aqueous cleavage of the Si-Si bond of Si(SiH3)(CH3)(OH)-SiH3 (a cluster model of silicon with carbon) by water, 3 further explicit waters, in pure water, direct path with no adduct by LC-ωPBE-D3(BJ)/SMD//B3LYP-D4 (remark: this method missed its lab check) -> Gibbs free energy barrier at 25 °C (largest rise from the reactants or any preceding minimum) 119.9 kJ mol⁻¹, log₁₀(k_TST/s⁻¹) per bond (pure H₂O, 25 °C) -8.2
Hf0.5Zr0.5O2 + 6.25 at.% Si (cation basis), orthorhombic Pbca, antipolar, clamped to the polar phase's (001) plane at 0% biaxial strain, in its own lowest orientation, one quasi-random Hf15Zr15Si2O64 cell by r2SCAN+rVV10 (remark: not checked against measurements) -> shortest axis of the pseudocubic unit cell 5.023 angstrom, intermediate pseudocubic lattice constant 5.045 angstrom, longest pseudocubic axis 5.294 angstrom
gas-phase dissociative electron attachment e⁻ + GaMe(vinyl) → GaMe + C2H3⁻ by PBE0-D3(BJ)//ωB97X-D3(BJ) (remark: not checked against measurements) -> thermodynamic threshold energy at 0 K 1.26 eV
a-InGaZnO (In:Ga:Zn = 1:3:6), Zn atom (bonded to 4 O; 3.77 Å from the defect) at an O vacancy holding one H (charge +1; as H on metal; the missing O was bonded to 1 In, 1 Ga and 2 Zn; nearest metals Ga at 1.9 Å, Zn at 2.0 Å, Zn at 2.4 Å, In at 2.8 Å and Zn at 3.6 Å) by DFT (r2SCAN) (remark: such values missed their lab check; a learned potential made the glass) -> ⁶⁷Zn NQCC (C_Q) -15.6 MHz, ηQ 0.71